PBEsol on r²SCAN+rVV10 geometries gives an isolated Al2O3(001) slab of 6 cation layers built from the θ phase (C2/m) (indexed with a = 11.8 Å, b = 2.9 Å, c = 5.6 Å, (2×1) slab, each surface with 1 adsorbed H2O per 34 Å²) (remark: the same calculation in r2SCAN+rVV10 missed its lab check) an adsorption energy per H2O relative to the bare film (negative if favorable) of -2.614 eV. HSE06 on r²SCAN+rVV10 geometries gives a free-standing Hf0.5Zr0.5O2 slab (parent phase: polar orthorhombic Pca21, orientation: (001), cation layers: 6) ([001] polar axis, alternating Hf/Zr cation planes, OH⁻ adsorption on the positive face and H⁺ adsorption on the negative face, 1 of each per 53 Å² (1×2) cell) (remark: not checked against measurements; includes the effect of the field from its faces' net charge; rough, as the bare film leaves this phase) an E(products) − E(reactants) per pair of charges put on the faces when the bare slab takes up H2O of 0.543 eV. LDA on r²SCAN+rVV10 geometries gives a free-standing HfO2 slab (parent phase: polar orthorhombic Pca21, orientation: (010), cation layers: 6) (P ∥ c, 1 × (O → 2 F) per face, 26 Å² cell) (remark: not checked against measurements; the bare film is only metastable) a reaction energy relative to the bare film per O replaced by 2 F, consuming HF and releasing H2O (negative if favorable) of -2.664 eV. LDA on r²SCAN+rVV10 geometries gives a free-standing ZrO2 slab (parent phase: polar orthorhombic Pca21, orientation: (100), cation layers: 6) (P ∥ c, 1 × (O → 2 Cl) per face, 26 Å² cell) (remark: not checked against measurements; the bare film is only metastable) a reaction energy relative to the bare film per O replaced by 2 Cl, consuming HCl and releasing H2O (negative if favorable) of -1.377 eV.